DFT results

## monoclinic HfO2, Nb-for-Hf substitution paired with a vacancy on the O sublattice (Nb_Hf–V_O), O site type: 3 × Hf at mean 2.08 Å, spin polarization 1 μB at q = +2 and 0 μB at q = +1
DD-r²SCAN results
ΔQ in the one-dimensional configuration coordinate diagram (+2/+1): 3.59 amu^½ Å
maximum displacement of any atom between the q = +2 and q = +1 geometries: 0.16 angstrom

## bixbyite In2O3, Ni-for-In substitution (Ni_In), In site type: 6 × O at mean 2.18 Å, spin polarization 1 μB at q = 0 and 2 μB at q = -1
HISS results
ΔQ in the one-dimensional configuration coordinate diagram (0/-1): 2.53 amu^½ Å
maximum displacement of any atom between the q = 0 and q = -1 geometries: 0.22 angstrom

## α-quartz SiO2, F-for-O substitution (F_O), μ_tot(q = 0) = 1 μB, μ_tot(q = -1) = 0 μB, q = 0 in a metastable atomic configuration
DFT-r2SCAN results
remark: one charge is never the lowest (negative U); it has rearranged away from the named sites
ΔQ in the one-dimensional configuration coordinate diagram (0/-1): 7.99 amu^½ Å
maximum displacement of any atom between the q = 0 and q = -1 geometries: 0.86 angstrom

## wurtzite AlN, N-on-Al antisite (N_Al), μ_tot(q = -3) = 1 μB, μ_tot(q = -4) = 0 μB, q = -3 in a metastable atomic configuration
DD-r²SCAN results
remark: an unsure charge correction
ΔQ in the one-dimensional configuration coordinate diagram (-3/-4): 4.96 amu^½ Å
maximum displacement of any atom between the q = -3 and q = -4 geometries: 0.84 angstrom